## zinc blende SiGe, phosphorus at the germanium position paired with antimony at the silicon position (PGe–SbSi), an ordered alloy, charge +1, spin 1/2, about C3v symmetry, nucleus: Si with 4 Ge at 2.40 Å, 10.25 Å from the atom with the most spin, mean of 3 alike
HSE06 results
remark: the isotropic part lacks core polarization
principal ²⁹Si hyperfine value (smallest in size): -6.79 MHz
principal ²⁹Si hyperfine value (middle in size): -7.15 MHz
principal ²⁹Si hyperfine value (largest in size): -8.93 MHz

## Si2N2O [Cmc21], P on Si's site next to P on Si's site, charge -1, spin 1/2, about C1 symmetry, nucleus: Si with 1 O at 1.63 Å and 3 N at 1.71 to 1.74 Å, 2.98 Å from the atom with the most spin
HSE06 results
remark: this charge is never the stable one; the isotropic part lacks core polarization
principal ²⁹Si hyperfine value (smallest in size): -52.3 MHz
principal ²⁹Si hyperfine value (middle in size): -52.7 MHz
principal ²⁹Si hyperfine value (largest in size): -60.5 MHz

## diamond cubic Si [Fd-3m], substitutional platinum paired with substitutional sulfur (PtSi–SSi), charge 0, spin 1, about C3v symmetry, nucleus: Si with 4 Si at 2.36 Å, 5.94 Å from the atom with the most spin, mean of 6 alike
HSE06 results
remark: the ground state is unsure; sensitive to the k-mesh; rough, as it's sensitive to the k-mesh; the isotropic part lacks core polarization
principal ²⁹Si hyperfine value (smallest in size): -16.2 MHz
principal ²⁹Si hyperfine value (middle in size): -16.5 MHz
principal ²⁹Si hyperfine value (largest in size): -22.8 MHz

## 4H-SiC [P63mc], vanadium at the silicon position, 4H polytype, charge 0, spin 1/2, on the quasi-cubic site of Si, about Cs symmetry, nucleus: Si with 4 C at 1.87 to 1.90 Å, 3.07 Å from the atom with the most spin, mean of 2 alike
HSE06 results
remark: the isotropic part lacks core polarization
principal ²⁹Si hyperfine value (smallest in size): -24.3 MHz
principal ²⁹Si hyperfine value (middle in size): -24.7 MHz
principal ²⁹Si hyperfine value (largest in size): -29.5 MHz

## hexagonal La2O3 [P-3m1], Si on La's site next to Sr on La's site, charge +1, spin 1/2, about C1 symmetry, nucleus: Si with 4 O at 1.65 to 1.67 Å, part of the defect, 3.4 Å from the atom with the most spin
HSE06 results
remark: a lower, rearranged state exists; the isotropic part lacks core polarization
principal ²⁹Si hyperfine value (smallest in size): 1.82 MHz
principal ²⁹Si hyperfine value (middle in size): 3.00 MHz
principal ²⁹Si hyperfine value (largest in size): 3.24 MHz

## alpha-quartz SiO2 [P3221], C on O's site next to interstitial Li, charge 0, spin 1/2, about C1 symmetry, nucleus: Si with 3 O at 1.61 to 1.63 Å and 1 C at 1.83 Å, 1.83 Å from the atom with the most spin
HSE06 results
remark: the isotropic part lacks core polarization
principal ²⁹Si hyperfine value (smallest in size): 40.4 MHz
principal ²⁹Si hyperfine value (middle in size): 44.3 MHz
principal ²⁹Si hyperfine value (largest in size): 45.6 MHz

## beta-Si3N4 [P63/m], selenium at the nitrogen position (SeN), charge -2, spin 1/2, on the N site with 3 Si at a mean 1.74 Å, about C1 symmetry, nucleus: Si with 3 N at 1.78 to 1.85 Å and 1 Si at 2.45 Å, 3.03 Å from the atom with the most spin
HSE06 results
remark: this charge is never the stable one; the isotropic part lacks core polarization
principal ²⁹Si hyperfine value (smallest in size): 2.08 MHz
principal ²⁹Si hyperfine value (middle in size): 25.9 MHz
principal ²⁹Si hyperfine value (largest in size): 32.2 MHz

## hafnon (HfSiO4), aluminum at the silicon position paired with fluorine at the oxygen position (AlSi–FO), charge +1, spin 1/2, about C1 symmetry, nucleus: Si with 4 O at 1.63 Å, 3.28 Å from the atom with the most spin
HSE06 results
remark: the isotropic part lacks core polarization
principal ²⁹Si hyperfine value (smallest in size): 1.62 MHz
principal ²⁹Si hyperfine value (middle in size): 2.47 MHz
principal ²⁹Si hyperfine value (largest in size): 2.73 MHz